{"formula": "ZrO2 (polar orthorhombic Pca2₁) doped with Zn on 3.12% of the cation sublattice and charge-balanced by vacancies on 1.56% of O sites", "case": "epitaxial constraint: polar phase (001), biaxial strain +2%, orientation of lowest energy for this phase, 1 SQS, Zr31ZnO63", "xc": "r²SCAN+rVV10", "remark": "not checked against measurements", "total energy relative to the ferroelectric orthorhombic (Pca2_1) film [meV per formula unit]": -13.5}
{"formula": "HfZrO4", "sg": "Pc", "case": "lanthanum–fluorine defect pair (La_Hf–F_O), polar orthorhombic phase, Hf and Zr in alternate (001) planes, charge +1, spin 1/2, on the O site with 1 Hf and 2 Zr at a mean 2.11 Å, about C1 symmetry, nucleus: O with 1 O at 2.07 Å, 1 Hf at 2.10 Å, 1 Zr at 2.11 Å and 1 La at 2.32 Å, with the most spin", "xc": "DD-PBE0 on HSE06 geometries", "remark": "a lower, rearranged state exists", "¹⁷O isotropic hyperfine coupling constant [MHz]": -56.2, "anisotropic ¹⁷O hyperfine coupling constant b (A∥ = a + 2b) [MHz]": -83.7, "quadrupolar coupling constant χ of oxygen-17 [MHz]": -8.62, "Voronoi spin population of the atom [electrons]": 0.509}
{"formula": "clean (0001) surface of ruthenium", "case": "gain peak (mostly the C-O stretch of CO bonded to Ni and Ru) in the infrared difference spectrum (after less before, reacting groups only, field normal to the surface, 20 cm-1 line width) of the step Ni(CO)4 → Ni(CO)3* + CO*, cell area 1.0 nm²", "xc": "r²SCAN+rVV10", "remark": "such values missed their lab check in r2SCAN+rVV10; the product may have lower forms", "ω_harm [cm-1]": 1915}
{"formula": "wurtzite GaN", "case": "lithium–lithium defect pair (Li_i–Li_Ga), charge +1, spin 1, about Cs symmetry, nucleus: N with 4 Ga at 1.93 to 1.95 Å, 2.98 Å from the atom with the most spin, mean of 2 alike", "xc": "HSE06", "Np↑ − Np↓ in the atom's PAW sphere [electrons]": 0.043}
{"formula": "polar orthorhombic (Pca21) HfO2 with Sr on 6.25% of the cation sites and Ta on 12.5% of the cation sites", "case": "stress-free, one quasi-random Hf26Ta4Sr2O64 cell, uniform polarization reversal with oxygen crossing the cation planes, through Pbcm", "xc": "LDA", "remark": "not checked against measurements", "barrier height for polarization switching [meV per formula unit]": 146.3, "reaction energy of polarization switching, E_final − E_initial, without dopant rearrangement [meV per formula unit]": -1.3, "Ps along c (ΔP/2) [μC/cm2]": 71.9}
{"formula": "cubic Y2O3", "sg": "Ia-3", "case": "Cu on Y's site, charge 0, spin 1, on the Y site with 6 O at a mean 2.28 Å, about S6 symmetry, nucleus: Cu with 6 O at 2.13 Å, part of the defect and with the most spin", "xc": "PBEsol on HSE06 geometries", "remark": "transition-metal guests' couplings missed their lab check; the orbital term is left out, and may be large", "⁶³Cu anisotropic hyperfine constant b (A∥ = a + 2b) [MHz]": -20.5}
{"formula": "a-SiO2 (4.1 OH/nm²)", "case": "etch step (*O)2SiF2 + H(g) → (*O)SiHF2 + *O• (H• breaking the Si-O back bond, from the Si side; once the site has reacted with 1 HF), initial bonds (Å) of one Si at the site: F 1.57, F 1.58, O 1.60, O 1.61, bond broken: 1.61 Å, cell area: 1.45 nm²", "xc": "rev-vdW-DF2//r²SCAN+rVV10", "remark": "r2SCAN+rVV10 missed its lab check on barriers; a lower path may exist; one patch of a glass that a learned potential made; one site of one small amorphous model; semilocal DFT tends to lower or remove radicals' barriers; the saddle may be that of another motion; the surface is metastable, as it has a lower form", "activation energy from the adsorbed state [eV]": 1.85, "TS energy relative to isolated reactants [eV]": 1.74, "backward barrier from a reaction intermediate [eV]": 0.15, "ΔE‡_overall (maximum of Ej − Ei with state j after state i) [eV]": 1.85}
{"formula": "F-terminated amorphous Al2O3 (7.2 F nm⁻²)", "case": "C atom (bonded to 3 C and Pt) of intact adsorbed Pt(MeCp)Me3, θ = 0.90 nm⁻²", "xc": "HSE06 ΔSCF on r²SCAN+rVV10 geometries", "remark": "its lab check passed, but had no case like this; one small patch, and a learned potential made the glass; the surface is metastable, as it has a lower form", "binding energy Eb of the carbon 1s level with respect to the vacuum level of the surface without adsorbates (calibrated to one measured line) [eV]": 291.45}
{"formula": "Au at the Σ13 (320)[001] symmetric tilt grain boundary in fcc Cu", "case": "one solute atom per 0.69 nm²", "xc": "r²SCAN", "remark": "not checked against measurements", "solute energy at the fracture surface, left in place after cleavage, relative to substitutional solution in bulk Cu (negative = segregates) [eV]": -0.60}
{"formula": "aqueous reaction of H3PO4 with SiF3–N(SiH3)2 (a molecular model of silicon nitride) to cleave the Si–N linkage", "case": "6 extra explicit H2O, [etchant] = 1 M, associative pathway", "xc": "ωB97M-V/SMD//B3LYP-D4", "remark": "this method missed its lab check", "electronic energy of the exit-channel complex relative to the separated-reactant asymptote [kJ mol⁻¹]": -78.7}
{"formula": "hydrogenated amorphous silicon, with 10% H (modelled as H12Si108)", "case": "reaction Si-Si + H2S → Si-SH + H-Si of one molecule with one Si-Si bond, at one 2.45 Å bond picked for a low product, with the attacked Si bonded to 1 H and 3 Si, and the leaving Si to 4 Si at angles of 109°, 119° and 122° to the bond", "xc": "PBE0-D3(BJ) on r²SCAN+rVV10 geometries", "remark": "barely checked against measurements; a learned potential made the glass; other bonds change too; some cells of the glass have a lower form; probably about 0.2 eV too low, to judge by coupled cluster on molecules", "relative TS energy ΔETS (w.r.t. the gas-phase reactant and guest-free glass) [eV]": 1.00}
{"formula": "NiSi", "sg": "Pnma", "case": "substitutional niobium on the nickel site, chemical potentials bounded by the elemental phases or spontaneous vacancy formation, competing compounds not considered", "xc": "optB86b-vdW on r²SCAN geometries", "remark": "not checked against measurements", "defect formation energy of dissolved Nb, Ni-rich chemical potentials, bulk Nb reference [eV]": 1.82, "defect formation energy of dissolved Nb, Si-rich chemical potentials, bulk Nb reference [eV]": 0.84}
{"formula": "Au", "sg": "Fm-3m", "case": "freestanding (111) thin film (t = 1.19 nm), 5 atomic layers thick, top surface covered by an ordered nitrogen overlayer at 6.8 atoms nm⁻², T = 300 K, current ∥ [1-21]", "xc": "r²SCAN", "remark": "not checked against measurements; the adsorbed layer is unstable against desorbing as molecules", "conductance per unit width in the ballistic limit [G₀/nm]": 8.85, "specific ballistic conductance Gb/A [×10¹⁵ S/m²]": 0.575, "ballistic conductance per unit area relative to bulk": 0.665, "CRTA conductivity divided by the bulk value at identical τ": 0.395, "ballistic conductance ratio G/G_clean (same crystallographic direction)": 0.667}
{"formula": "low-density amorphous InGaZnO4 (5.24 g/cm³)", "case": "O atom (bonded to 2 In and 1 Ga; 3.04 Å from the defect) at an O vacancy with one H 3.9 Å away (charge -1; as H on metal; the missing O was bonded to 2 In and 1 Ga; the metals nearest to the vacant site are In at 1.6 Å, In at 2.0 Å, In at 2.9 Å, In at 3.5 Å and Ga at 3.5 Å)", "xc": "r²SCAN", "remark": "such values missed their lab check; a learned potential made the glass; metals trap two of the electrons, and in HSE06 such forms are almost never as stable as charge +1", "¹⁷O quadrupole coupling C_Q (eQV_zz/h) [MHz]": 3.64, "η (EFG)": 0.28}
{"formula": "diamond-cubic Ge", "case": "hydrogen at an interstitial site, at the measured lattice, charge 0, spin 1/2, about D3d symmetry, nucleus: Ge with 4 Ge at 2.45 Å, 6.95 Å from the atom with the most spin, mean of 6 alike", "xc": "r²SCAN on HSE06 geometries", "remark": "this charge is never the stable one; probably depends on the cell's size; the isotropic part lacks core polarization", "⁷³Ge Fermi contact hyperfine interaction [MHz]": -4.46, "⁷³Ge anisotropic hf coupling A_aniso (A∥ = A_iso + 2A_aniso) [MHz]": -0.04}
{"formula": "HfO2", "sg": "Pca21", "case": "silicon–nitrogen defect pair (Si_Hf–N_O), net charge -1, oxygen site of coordination number 4, defect symmetry C1", "xc": "r²SCAN", "remark": "the structure may be metastable in r2SCAN", "mean Si–O distance (defect Si to 3 O neighbours) [angstrom]": 1.686, "N–Si bond length at the defect [angstrom]": 1.760, "net integrated spin magnetization [Bohr magnetons]": 0}
{"formula": "bare Al(111)", "case": "ordered monolayer of the phosphonic acid C4H11O3P (R-PO(OH)2 → RPO3H* + ½ H2, R = butyl)", "xc": "optB88-vdW on rev-vdW-DF2 geometries", "remark": "this kind of calculation missed its lab check", "energetically most favorable coverage on a per-molecule basis (out of 3.63, 4.15 and 4.84) [molecules/nm²]": 4.15}
{"formula": "hexagonal La2O3", "sg": "P-3m1", "case": "Sr on La's site next to interstitial H, charge 0, C1 symmetry", "xc": "r²SCAN", "H–O bond length at the defect [angstrom]": 0.972, "H...O separation between the hydrogen of the defect and the closest acceptor it points towards [angstrom]": 2.035, "net integrated spin magnetization [Bohr magnetons]": 0}
{"formula": "Ge(001)–GeO2 interface", "case": "O atom (bonded to 2 Ge at 1.73 to 1.75 Å with an angle of 129°; 2.7 Å from the defect's centre; 4.0 Å into the amorphous GeO2 from the interface) at an O vacancy (charge 0; 1.5 Å into the amorphous GeO2 from the interface) in a stack", "xc": "HSE06", "remark": "one small model of the interface", "ground-state IAO charge of O [e]": -0.82}
{"formula": "near-interface O vacancy at Al2O3 on cation-terminated In0.5Ga0.5As(001)", "case": "5.8 Å into the amorphous Al2O3 from interface 1, the upper cation-terminated (001) face of In0.5Ga0.5As against Al2O3, total charge 0, reaction: the O vacancy + H2 → 2 H on its cations", "xc": "r²SCAN+rVV10 + transition-state theory with a kT/h prefactor", "remark": "one path at one site in one model; the H2 is bound to the site; not checked against measurements", "log10 of the backward rate constant in s⁻¹, including ZPE correction, at 125 °C": -11.5, "log10 of the backward rate constant in s⁻¹, including ZPE correction, at 400 °C": -1.3}
{"formula": "amorphous indium gallium zinc oxide with an atomic ratio of In:Ga:Zn = 1:2:1", "case": "Zn atom (bonded to 4 O; 3.96 Å from the defect) at an O vacancy holding two H (charge 0; as two H on metals; the missing O was bonded to 2 Ga and 1 Zn; nearest metals Zn at 1.7 Å, Ga at 1.9 Å, Ga at 2.1 Å, Ga at 3.1 Å and Zn at 3.3 Å)", "xc": "HSE06 on r²SCAN geometries", "remark": "such values missed their lab check; a learned potential made the glass", "⁶⁷Zn NMR quadrupolar coupling parameter C_Q [MHz]": 32.3}
{"formula": "reaction Si2Cl6* → 2 SiCl3* on Si-terminated IrSi(011) (axes b < a < c) precovered with 5.1 F per nm²", "case": "surface cell area 1.57 nm²", "xc": "rev-vdW-DF2", "remark": "this method missed its lab check on clean surfaces' barriers; only an estimate, as no saddle converged", "activation energy from the adsorbed reactant [eV]": 2.46, "TS energy vs. gas-phase reactant [eV]": 1.93}
{"formula": "GaAs", "sg": "F-43m", "case": "N_As substitutional defect in the As core of a 60° full dislocation, Burgers vector 1/2⟨110⟩, line along ⟨110⟩, glide plane (111), core structure: glide set, with a 5/7 ring and a single period, one defect per 16.0 Å of line", "xc": "HSE06 on r²SCAN geometries", "remark": "the same calculation in r2SCAN missed its lab check in Si", "defect–dislocation binding energy for q = 0, positive for attraction [eV]": 1.14}
{"formula": "reaction Ir(Me-amd)(CO)2* → Ir(Me-amd)(CO)* + CO* on Ir(111) precovered with 11.2 Al per nm²", "case": "1.61 nm² cell, Me-amd: N,N'-dimethylacetamidinate", "xc": "harmonic transition-state theory on optB88-vdW//rev-vdW-DF2", "remark": "the same calculation in rev-vdW-DF2 missed its lab check on clean surfaces' barriers; the barrier may be far too high, as the path may not begin at the reactant's lowest pose; the surface itself rearranges; the search may have missed a lower arrangement of the layer; may be too fast, as any rise to the separated fragments isn't counted", "log10 of the reactive sticking probability at 300 °C": 0.0}